Simulation summary

Task: estimate the HSE result for Ga5P3Se3 [Pmm2].
Answer: computed smallest direct gap 1.742 eV